DFT results

At the HLE16 level, InGa5Al2P8 [R3m] shows a hole conductivity effective mass (directional harmonic mean) of 0.467 m_e.
According to HSE, NbCoPb [F-43m] (remark: without LO-TO splitting) has a highest phonon wavenumber at q = 0 (without LO–TO splitting) of 245 1/cm.
According to evGW0@r²SCAN, Ga4CO4 [I-4] has a computed Eg (direct) of 4.071 eV.
At the GGA-PBEsol level, TaWMo2 [Cmmm] shows a bulk modulus K of 272 GPa.